DFT results

Compound	Space group	Case	Method	Remark	Result	experiment
C3N4Zr8	C2/m	V_N^× center	r2SCAN	-	change of the net moment by a vacancy 0.00 μB	-
scandium oxyorthosilicate	C2/c	-	HSE06	-	static dielectric constant 10.2	-
PtAsS	Pca21	-	r2SCAN	with spin-orbit coupling	energy above competing phases 95 meV/atom	-
V2TeSe3	Pm	-	r2SCAN+rVV10	-	formation energy -0.77 eV/atom	-
Hg2Cd	I4/mmm	-	r2SCAN	-	shear modulus 9 GPa; Young's modulus 25 GPa	-
cadmium oxide	Fm-3m	P_i center	a hydrogen-like model (on r2SCAN's band mass)	a hydrogen-like estimate	defect's deepest level, from the nearer band edge 0.17 eV	-
1T-silicon ditelluride	-	-	r2SCAN+rVV10	-	density 5.62 g/cm³; energy above competing phases 121 meV/atom; cohesive energy 3.24 eV/atom; states at Fermi level 0.49 per eV per atom	SiTe2 (phase not stated): density = 4.39 g/cm³
AlIn3P4(110) surface	P-43m	-	r2SCAN+rVV10	-	surface energy 0.91 J/m2	-
ClGaTe	Pnnm	-	r2SCAN+rVV10	-	formation energy -0.88 eV/atom	-
BeF6Ti	Fm-3m	spin polarization neglected	PBE0	-	computed least direct gap 7.30 eV; density 3.02 g/cm³	-
calcium metagermanate perovskite	Pnma	V_O^× center, O-rich limit	r2SCAN	-	formation energy 4.93 eV	-
Rb2ZrO(P2O7)	Pnma	-	r2SCAN	-	density 3.16 g/cm³; energy above competing phases 123 meV/atom; cohesive energy 5.51 eV/atom	-
Ba2Cu2O3	C2/m	-	r2SCANh	-	computed least direct gap 3.31 eV; computed band gap with spin-orbit coupling 3.09 eV; density 5.06 g/cm³; energy above competing phases 22 meV/atom	-
Al8Mn4U	I4/mmm	-	r2SCAN	-	density 5.52 g/cm³; energy above competing phases -7 meV/atom; cohesive energy 3.93 eV/atom; states at Fermi level 0.44 per eV per atom	density = 5.6 g/cm³ (ThMn12 type, X-ray density)
Ru2ScTa(331) surface	Fm-3m	-	r2SCAN	-	work function 3.92 eV	-
Mo5Nb3	P4/mmm	-	r2SCAN	54% if the elements aren't told apart	share of the equilibrium shape on its main form of face 37.4 %	-
Cd4MgS5	I-4	-	G0W0 from r2SCAN	-	computed band gap by G0W0 2.91 eV	-
IrLaO3	Pnma	-	r2SCANh	-	net magnetic moment 0.00 μB/atom	-
O3SbSr	P21/c	-	r2SCAN	-	net magnetic moment 0.00 μB/atom	-
alpha-silver metavanadate	-	-	r2SCAN	-	electronic permittivity by r2SCAN 4.97	-
Ca2O4Zr	Pbam	-	HSE06	-	computed least direct gap 5.47 eV; computed band gap with spin-orbit coupling 5.46 eV	-
Ag2BaIn2	Pnma	-	HSE06	-	computed band gap 0.00 eV	-
CSi3Ti5(21-30) surface	P63/mcm	-	r2SCAN	-	surface energy 2.30 J/m2	-
foordite tin niobate	-	-	HSE06	-	computed band gap 2.66 eV	optical gap = 2.3 eV (powder, diffuse reflectance)